Trichloro(cyclopentadienyl)hafnium adsorbed on H-terminated Si(100)-(2×1), one H per surface dimer atom (lateral cell area: 1.18 nm²) was studied in r²SCAN+rVV10 (remark: not checked against measurements), where its molecular E_ads, negative for exothermic adsorption equals -0.47 eV.
a pair of neutral Sc and Re atoms in vacuum (ΔE = E_pair − ΣE_atom, lowest electronic state identified) was studied in scalar-relativistic CCSD(T) (remark: not checked against measurements), where its E_int at R = 0.4 Å equals 4070.7 eV, its E_int at R = 0.45 Å equals 2846.2 eV, its E_int at R = 0.5 Å equals 2041.2 eV, its E_int at R = 0.6 Å equals 1120.8 eV, its E_int at R = 0.7 Å equals 642.9 eV and its E_int at R = 0.8 Å equals 372.1 eV.
An F atom (bonded to Cl, and to Hf of the surface) of intact adsorbed ClF3 on amorphous HfO2 bearing 6.7 OH groups per square nanometer (coverage 0.84 × 10¹⁴ cm⁻²) was studied in HSE06 ΔSCF on r²SCAN+rVV10 geometries (remark: its lab check passed, but had no case like this; one small patch, and a learned potential made the glass; at best metastable, as a reacted form is lower; less sure, as electrons probably drifted into a level that the hole pulls down), where its EB(F 1s) (adsorbate-free surface E_vac = 0, calibrated to one experimental line) equals 689.00 eV.
Within LAK with a full core hole on r²SCAN geometries, an O atom (of a hydroxyl; neighbours Ga at 1.89 Å (which has 4 O), Zn at 2.03 Å (4 O); H at 0.984 Å; 0.98 Å from the defect) at interstitial H (charge +1; as a hydroxyl; nearest metals Ga at 2.3 Å, Ga at 2.4 Å, Zn at 2.6 Å, Zn at 2.6 Å and Ga at 2.9 Å) in amorphous InGaZnO4 (remark: such values missed their lab check; a learned potential made the glass) is found to have an O K-edge XANES onset shift (same atom, with defect minus without) of 1.63 eV and an O K-edge XANES centroid shift (same atom, with defect minus without) of 0.71 eV.